Calculated properties

We ran r2SCAN+rVV10 on the etch step (*Si)3Si• + C2F6(g) → (*Si)3SiF + CF3(CF2)(g) (the dangling bond taking F from C2F6) on Si(111) terminated with one F per outermost Si atom (A = 1.15 nm² per surface cell) and found that its zero-point energy correction to the activation barrier, relative to the adsorbed state is -0.07 eV, its ZPE correction to ETS (referenced to separated reactants) is -0.06 eV, its zero-point energy change upon adsorption prior to reaction is 0.01 eV and its change in zero-point energy from the separated reactants to the separated products is -0.05 eV.
We ran r2SCAN+rVV10 on a C atom (in C3H9Si; bonded to 3 H and Si; one of 3 alike) of the adsorbed product of the step O-H* + SiMe3(NMe2) → O-SiMe3* + HNMe2 on hydroxylated monoclinic HfO2(-111), with 2.3 terminal OH and 2.3 bridging OH per nm² (coverage 0.76 per nm²) (remark: the product may have lower forms) and found that its d_C-H is 1.09 Å, its d_C-Si is 1.86 Å and its Δz above the uppermost heavy atom of the adsorbate-free surface is 1.7 Å.
When Ag on Zn's site next to interstitial H in wurtzite ZnO [P63mc] (charge 0) is calculated with r2SCAN (remark: such values missed their lab check, which had only other elements), the ΔEB(Zn 2p) relative to the perfect crystal (initial state, mean of 2 atoms 3.1 Å from the defect centre) is 0.30 eV, the Zn 2p XPS binding energy shift from the pristine host (initial-state approximation, one atom 3.2 Å away from the defect center) is 0.29 eV, the Zn 2p XPS binding energy shift from the pristine host (initial-state approximation, one atom 3.4 Å away from the defect center) is -0.01 eV, the Zn 2p XPS binding energy shift from the pristine host (initial-state approximation, one atom 3.5 Å away from the defect center) is -0.01 eV and the ΔEB(Zn 2p) relative to the perfect crystal (initial state, mean of 2 atoms 3.6 Å from the defect centre) is 0.03 eV.
When a Ta-on-Sn substitution neighboring a missing Sn atom in rutile SnO2 [P4_2/mnm] (charge -3, atom: Ta with 6 O at 1.83 to 2.15 Å, part of the defect) is calculated with r2SCAN ΔSCF (remark: such values missed their lab check, which had only other elements; the frozen core may make Ta's shifts 10 to 20% too large), the Ta 4f binding energy minus that of tantalum substituting for tin in charge state +1 is -2.23 eV, the initial-state component of the Ta 4f XPS chemical shift, referenced to tantalum substituting for tin in the +1 charge state is -2.40 eV and the Ta 4f XPS shift due to final-state effects (referenced to tantalum substituting for tin in the +1 charge state) is 0.17 eV.
When the etch step (*O)2SiF2 + HF(g) + HF(g) → (*O)SiF3 + *OH + HF(g) (HF breaking the Si-O back bond, with a second HF as the proton's relay) on amorphous SiO2 with an OH coverage of 4.1 nm⁻² (Si site with initial d(Si–F) = 1.58, 1.58 Å and d(Si–O) = 1.59, 1.61 Å, 1.45 nm² supercell) is calculated with HSE06-D3(BJ)//r2SCAN+rVV10 (remark: r2SCAN+rVV10 missed its lab check on barriers; one patch of a glass that a learned potential made; one site of one small amorphous model; the reference surface relaxed to a lower form; the surface is metastable, as it has a lower form), the ΔE‡ relative to the adsorbed state is 0.98 eV, the relative energy of the transition state, with the separated reactants as zero is -0.08 eV and the reverse barrier from the adsorbed products is 0.84 eV.
When a Si atom (in CH3Cl2Si; bonded to C and 2 Cl, and to Si of the surface) of reacted SiMeCl3 (split into CH3Cl2Si (on Ni and Si) and Cl (on Si)) on pristine (010) facet of Pnma NiSi (smallest lattice constant b) (at a coverage of 0.89/nm²) is calculated with r2SCAN on r2SCAN+rVV10 geometries (remark: the thin slab distorts; the surface is metastable, as it has a lower form; other products may be lower), the ground-state Bader charge of Si is 1.84 e, the Si Bader charge (core-hole state, incl. hole charge) is 1.08 e and the Bader electron gain ΔN of the adsorbate in response to core ionization (overestimates the transferred charge) is 0.86.
We ran r2SCAN on an O atom (bonded to 2 In and 2 Zn; 3.36 Å from the defect) at an O vacancy (charge +2; the missing O was bonded to 1 In and 3 Zn; nearest metals Zn at 1.8 Å, Zn at 2.4 Å, Zn at 2.5 Å, Zn at 2.9 Å and In at 3.2 Å) in amorphous 5:1:6 indium-gallium-zinc oxide (remark: such values missed their lab check; a learned potential made the glass) and found that its ¹⁷O quadrupolar coupling constant C_Q is 1.91 MHz and its EFG tensor asymmetry is 0.81.
We ran r2SCAN on an O atom (neighbours Zn at 1.96 Å (which has 4 O), Zn at 1.97 Å (4 O), In at 2.06 Å (4 O); 2.31 Å from the defect) at interstitial H (charge -1; as H on metal; nearest metals In at 1.8 Å, Zn at 2.0 Å, In at 2.2 Å, In at 2.7 Å and Zn at 2.8 Å) in amorphous InGaZnO4 (remark: such values missed their lab check; a learned potential made the glass; usually not the lowest form at this charge) and found that its ¹⁷O quadrupolar coupling constant C_Q is -4.73 MHz and its EFG tensor asymmetry is 0.56.